InAlAs2 [P3m1], -3% biaxial strain in the (11-20) plane by r2SCAN (remark: without LO-TO splitting) -> top optical phonon 371 cm⁻¹
BaVMnP2 [C2] by MACE-MPA-0 (machine-learned potential) -> volume 20 Å³ per atom
Ga6P2BiSb3 [P3m1] by SevenNet-0 (machine-learned potential) -> elastic constant C44 15.41 GPa, Poisson's ratio (Hill average) 0.334, longitudinal speed of sound in a polycrystal 3.469 km/s, transverse speed of sound in a polycrystal 1.732 km/s, elastic Debye temperature 192.2 K
ZrMoCN [R3m], at 3 GPa by LDA -> calculated band gap 0.0 eV
La2Y2In2O [I4/mmm] by HSE06 -> energy of formation -1.3 eV per atom
Li3VS3Te [R3m] by PBEsol -> mean electron mass 2.00 electron masses
trirutile Ta2VO6 by PBEsol (remark: not the ground state) -> net moment 0.3 μB per atom
Y2MnPt3Si4 [P-4m2] by HSE12s -> density of states within about 0.2 eV of the Fermi level 0.409 states/eV per atom
CoNi5Cu4 [P4/mmm], -2.4% uniaxial strain along [100] by vdW-DF-C09 (remark: doubtful) -> spin polarisation near the Fermi level -34.58 %
V7Ru [I4/mmm] by r2SCAN+rVV10 -> volume 13 Å³ per atom
AgInSe2 [P42/m] by r2SCAN0 -> calculated band gap 4.1 eV [lab value: AgInSe2 (chalcopyrite, I-42d): band gap 1.24 eV (300 K)]
S [P21/c] by revM06 -> calculated band gap 5.0 eV [lab value: S (native sulfur, Fddd): band gap 2.6 eV (approximate)]